First-principles data

Crystal & System & Functional & Remark & Log10 of the uptake rate on Ru(0001) over that on SiOCH (250 °C) & Log10 of the uptake rate on Ru(0001) over that on SiOCH (350 °C) \\
\hline
bare Ru(0001) versus methylated amorphous SiO2 (a model of SiOCH), with 2.8 Si-CH3 and 1.4 OH per nm² & initial uptake of bis(ethylcyclopentadienyl)ruthenium after the inhibitor benzotriazole (100 Pa; a layer with a one-molecule gap in each cell wherever it stays), precursor at 10 Pa & transition-state theory on optB88-vdW//r2SCAN+rVV10 (no better than guessing on published processes) & r2SCAN+rVV10 missed its lab check on sticking probabilities; first steps on ideal surfaces, not a film's selectivity; one patch of a glass that a learned potential made; the slab may have a lower form; this approach missed its lab check on selectivity; uptake on Ru(0001) may be too high; uptake on SiOCH may be too high & 14.7 & 12.4 \\